Simulation summary

reduced-density amorphous InGaZnO4 (ρ = 4.75 g cm⁻³), Ga atom (bonded to 4 O; 3.10 Å from the defect) at interstitial H (charge +1; as a hydroxyl; nearest metals Ga at 2.3 Å, Ga at 2.6 Å, In at 2.7 Å, Ga at 2.9 Å and Ga at 3.1 Å) by LAK on r²SCAN geometries (remark: such values missed their lab check; a learned potential made the glass; includes a lasting rearrangement of the glass) → NQCC C_Q for Ga-71 19.7 MHz
Mg–Rb pair (neutral atoms, isolated), lowest-lying state found, taken as positive with the positive pole at Rb by scalar-relativistic r²SCAN → dipole moment with the atoms 3 Å apart 1.36 D, dipole moment with the atoms 3.25 Å apart 1.90 D, dipole moment with the atoms 3.5 Å apart 2.27 D
gaseous Ta(C7H7)(C5H4Me) (C7H7 has SMILES C1=CC=C[CH-]C=C1), from the crystal with space group P21/c, 4 formula units per primitive cell by r²SCAN on an unrelaxed geometry taken from a crystal → energy of the S = 3/2 state relative to the S = 1/2 state 311 kJ/mol
180° domain wall on the (11-20) plane in wurtzite Al0.667Sc0.167Y0.167N, armchair polarity-inversion boundary, single sample of random alloy occupancy over 240 sites by PBEsol on r²SCAN+rVV10 geometries (remark: not checked against measurements) → domain wall formation energy per unit area 180 mJ/m², mean ΔEDW,mig (flat wall, single step) 124 mJ/m²
pristine aluminum (111) substrate, Cl atom (in Cl4Mo; bonded to Mo; one of 2 alike) of the adsorbed product of the step MoCl5 → MoCl4* + Cl*, coverage = 0.91/nm2 by r²SCAN ΔSCF on r²SCAN+rVV10 geometries (remark: not checked against measurements; the product may have lower forms) → Cl 2p3/2 XPS chemical shift referenced to Cl bonded to H in the free HCl molecule after addition of the adsorbate-free surface's work function -5.28 eV, Cl 2p3/2 initial-state shift vs. H-bound Cl in HCl(g), adsorbate-free surface work function added -1.11 eV, final-state component ΔE_final of the Cl 2p3/2 shift from Cl bonded to H in HCl gas, after addition of the work function of the surface without adsorbate -4.17 eV
Ge in place of Al at the 180° domain wall on (21-30) in wurtzite AlN, an IDB* with a kink every 2½ cells, whose step moves those kinks, charge +1, one defect per 82 Å² of wall by PBEsol on r²SCAN+rVV10 geometries (remark: not checked against measurements; uncorrected for its images' field, which can attract the wall) → binding energy between defect and domain wall, Eb > 0 for attraction 0.009 eV, absolute difference in defect energy between the two domains 0.000 eV
bare (001) surface of C54-TiSi2, surface Si atom (bonded to Si and 4 Ti, and to O and Mo of the adsorbate; 0.1 Å below the adsorbate-free surface's top heavy atom) beside intact adsorbed MoO2Cl2, coverage = 0.64/nm2 by PBEsol ΔSCF on r²SCAN+rVV10 geometries (remark: its lab check passed, but had no case like this; the thin slab distorts; the surface is metastable, as it has a lower form; partly dissociated, with a bond stretched by over 18%; at best metastable, as a reacted form is lower) → Si 2p3/2 binding energy (referenced to the Fermi level, calibrated to one measured line) 99.64 eV, Si 2p3/2 CLS relative to the substrate component 0.48 eV
gaseous WSF, name: fluorosulfidotungsten by ωB97M-V//ωB97X-D3(BJ) (remark: not checked against measurements; a ground state's spin is unsure) → EA (adiabatic) 2.15 eV, vertical detachment energy (VDE) of the anion 2.27 eV
one Ti atom on free-standing graphene with a four-atom hole (one C and its three neighbours), where it lands by r²SCAN+rVV10 (remark: this method missed its lab check) → out-of-plane distance from the center plane of the sheet 0.01 Å
AbbA-BccB-CaaC-stacked 3-layer InSe, stacking listed bottom to top, anions in uppercase by DFT-LDA (remark: not checked against measurements) → atom-averaged electrostatic potential of layer 2 minus that of layer 1 (counting from the bottom) 3.8 mV, atom-averaged electrostatic potential of layer 3 minus that of layer 2 (counting from the bottom) -30.9 mV
gas-phase reaction InCl3(NH2Me) → InCl3 + MeNH2 by ωB97M(2)//PBE0-D3(BJ) (remark: this method missed its lab check) → reaction enthalpy for bond cleavage at 298 K 138.4 kJ mol⁻¹
clean monoclinic ZrO2(-111) surface, N atom (bonded to 2 C and Hf) of intact adsorbed HfCp(NMe2)3, coverage = 0.75/nm2 by PBEsol ΔSCF on r²SCAN+rVV10 geometries (remark: not checked against measurements) → nitrogen 1s binding energy relative to that of N bonded to 2 C and one Hf in cyclopentadienyl tris(dimethylamino)hafnium vapour -0.47 eV
reaction TiClBr(g) + e⁻ → TiBr⁺(g) + Cl(g) + 2e⁻ by ωB97M-V//ωB97X-D3(BJ) (remark: not checked against measurements) → 0 K thermochemical threshold energy 11.91 eV
gas-phase dissociative ionization e⁻ + SiMeI → SiI⁺ + CH3 + 2 e⁻ by B2GP-PLYP-D3(BJ)//ωB97X-D3(BJ) (remark: not checked against measurements) → 0 K thermochemical threshold energy 10.09 eV
amorphous phase of In-Ga-Zn-O with 1:1:4 cation stoichiometry, O atom (bonded to 4 Zn at 1.90 to 2.01 Å), sample 3, generated by quenching, no defect introduced by HSE06 on r²SCAN geometries (remark: such values missed their lab check; a learned potential made the glass) → ¹⁷O quadrupolar coupling constant C_Q -1.46 MHz
*MoO2Br → *MoOBr + *O on t-MoSi2(112) (tetragonal phase, Si-terminated) by harmonic transition-state theory on r²SCAN+rVV10//rev-vdW-DF2 (remark: the same calculation in rev-vdW-DF2 missed its lab check on barriers) → log10(k_rev/s⁻¹) at 300 °C, per site at unit coverages 2.7